Sr4SeTe2S [Cmmm] was studied in PET-OMat-S (machine-learned potential), where its formation energy equals -1.86 eV per atom.
InAl2As2Sb [Cm] was studied in r2SCAN, where its formation energy equals -0.40 eV per atom.
NbWSe2Te2 [P3m1] was studied in r²SCAN+rVV10, where its formation energy equals -0.52 eV per atom.
Within HSE06, the Ca-Mg-Ag compound Ca3MgAg2 [P4/mmm] is found to have a formation energy of -0.20 eV per atom.
Within AM05, Hf2As2Se [P-3m1] (remark: doubtful: it includes the strain energy of another functional's geometry) is found to have a formation energy of -0.57 eV per atom.
ordered Hg0.5Cd0.5Se0.25Te0.75 [Fmm2] was studied in LDA, where its formation energy equals -0.28 eV per atom.
Al2SeSH2 [P1] was studied in r2SCAN (remark: doubtful: it includes the strain energy of another functional's geometry), where its formation energy equals -0.62 eV per atom.
Within LDA, Al5P2Sb3 [R3m] (remark: doubtful: it includes the strain energy of another functional's geometry) is found to have a formation energy of -0.29 eV per atom.
Within vdW-DF-cx, the barium manganese tin antimonide BaMnSnSb [Cmcm] (remark: doubtful: it includes the strain energy of another functional's geometry) is found to have a formation energy of -0.37 eV per atom.
Within HSE06, the vanadium niobium germanide VNbGe4 [C2/m] is found to have a formation energy of -0.21 eV per atom.
In3Al2P2Sb3 [R3m] was studied in optB88-vdW (remark: doubtful: it includes the strain energy of another functional's geometry), where its formation energy equals -0.16 eV per atom.
the copper mercury titanium telluride Cu2HgTiTe4 [I-42m] was studied in LDA, where its formation energy equals -0.20 eV per atom.
the Mg-Pt-Cu compound Mg2PtCu [Fm-3m] was studied in PBEsol, where its formation energy equals -0.47 eV per atom.
Within PET-OMat-S (machine-learned potential), SrSnSSe [Pmm2] is found to have a formation energy of -1.25 eV per atom.
Within PBEsol, In2AlAsSb2 [I-4m2] is found to have a formation energy of -0.12 eV per atom.
Sc4CN [P2/m] was studied in PBEsol, where its formation energy equals -0.92 eV per atom.
the W-Ta-Pt compound WTa2Pt [P4/mmm] was studied in r2SCAN, where its formation energy equals -0.30 eV per atom.
Within HSE06, L12 TiAl3 [Pm-3m] (remark: doubtful: it includes the strain energy of another functional's geometry) is found to have a formation energy of -0.41 eV per atom. Experiment gives TiAl3 (I4/mmm) a formation enthalpy of -34 kcal/mol.
GaY2BP4 [Pm] was studied in PBEsol, where its formation energy equals -0.66 eV per atom.
Within r²SCAN+rVV10, Mo4GeSn3 [P-6m2] is found to have a formation energy of 0.28 eV per atom.
Within r²SCAN+rVV10, MgGa2PbN4 [I-42m] is found to have a formation energy of -0.35 eV per atom.
ordered Ge0.2Si0.8C [I-4m2] was studied in HSE06 (remark: doubtful: it includes the strain energy of another functional's geometry), where its formation energy equals -0.17 eV per atom.
Within PET-MAD-S 1.6 (machine-learned potential), Zn3Cd3Se2Te4 [P3m1] is found to have a formation energy of -0.60 eV per atom.
Within PBEsol, Au3Sn2Pb [R32] is found to have a formation energy of -0.16 eV per atom.